Simulation summary

At the r2SCAN level, La5AsS4 (I4/mmm) shows a bulk modulus B0 of 81 GPa.

At the r²SCAN+U level, MoO(PO4) (#9) shows a bulk modulus B0 of 65 GPa.

According to r2SCAN, scandium gallium oxide (ScGaO3) (#33) has a bulk modulus B0 of 171 GPa.

According to r2SCAN, monoclinic zirconium(IV) molybdate (#15) has a bulk modulus B0 of 103 GPa. In experiments on ZrMo2O8 (α, P-31c), the bulk modulus is 17 GPa.

At the r2SCAN level, the Co-Ga compound Co7Ga3 (#12) shows a bulk modulus B0 of 184 GPa.

According to r²SCAN+U, cordylite (NaBaCe2(CO3)4F) has a bulk modulus B0 of 84 GPa.

At the r²SCAN+U level, manganese(II) titanate-II shows a bulk modulus B0 of 172 GPa. In experiments on it, the bulk modulus is 158 GPa (LiNbO3 structure (MnTiO3 II), isothermal).

According to r2SCAN, Lu2MnS4 thiospinel has a bulk modulus B0 of 71 GPa.

According to r2SCAN, Ti3W2O12 (Pbcn) has a bulk modulus B0 of 62 GPa.

According to r2SCAN, Sc6As3Se2 (#12) has a bulk modulus B0 of 77 GPa.

According to r2SCAN, Ti6C3O2 (#12) has a bulk modulus B0 of 213 GPa.

According to r2SCAN, TaMo2C2 (R-3m) has a bulk modulus B0 of 300 GPa.

At the r2SCAN level, Zn2SiO4 (I-42d) shows a bulk modulus B0 of 148 GPa.

At the r²SCAN+U level, iron protactinium oxide (Fe3PaO8) (#65) shows a bulk modulus B0 of 158 GPa.

At the r2SCAN level, ordered CaTe0.25Se0.75 (#160) shows a bulk modulus B0 of 33 GPa.

At the r²SCAN+rVV10 level, titanium germanide (Ti2Ge) (#194) shows a bulk modulus B0 of 141 GPa.

At the r²SCAN+U level, calcium titanium oxide (CaTi2O4) (#63) shows a bulk modulus B0 of 176 GPa.

According to r2SCAN, lanthanum monogermanide (#63) has a bulk modulus B0 of 67 GPa.

According to r2SCAN, hafnium tantalum aluminum carbide (HfTaAlC) (#187) has a bulk modulus B0 of 177 GPa.

According to r²SCAN+rVV10, Na5Nd4Si4O16F (#82) has a bulk modulus B0 of 104 GPa.

At the r2SCAN level, CdAlSbS (#31) shows a bulk modulus B0 of 55 GPa.

At the PBEsol level, V5S4 (I4/m) shows a bulk modulus B0 of 152 GPa.

According to r2SCAN, zirconium phosphide (Zr2P) (#189) has a bulk modulus B0 of 146 GPa.

According to r²SCAN+rVV10, sulvanite-type copper vanadium telluride has a bulk modulus B0 of 37 GPa.

At the r²SCAN+rVV10 level, HgCd2Se2S (Cmc21) shows a bulk modulus B0 of 56 GPa.

According to r²SCAN+U, copper nickel vanadium oxide (CuNiV4O12) (#2) has a bulk modulus B0 of 57 GPa.

At the r2SCAN level, CuGeAsS (#160) shows a bulk modulus B0 of 76 GPa.

At the r2SCAN level, Sr3Ga4 (Immm) shows a bulk modulus B0 of 37 GPa.

At the r2SCAN level, aluminum titanium oxide (AlTi2O5) (#12) shows a bulk modulus B0 of 198 GPa.

At the r2SCAN level, terbium molybdenum carbide (Tb2Mo2C3) (#12) shows a bulk modulus B0 of 165 GPa.

At the r²SCAN+D4 level, As2Te (#164) shows a bulk modulus B0 of 38 GPa.

At the r2SCAN level, the Er-Ni-Sn compound ErNiSn4 (#65) shows a bulk modulus B0 of 74 GPa.